Computed values

| Crystal | Space group | System | Method | Result |
|---|---|---|---|---|
| Zr3Ti3SiAs2 | P-62m | (10-10) surface, 6.0 Å film | r2SCAN+SOC | workfunction 3.6 eV |
| (001) Ni3Si4 surface | C2/m | 4.5 Å slab | MS-PBEl | average DOS within approximately ±0.2 eV of the Fermi level 0.596 states/eV per atom |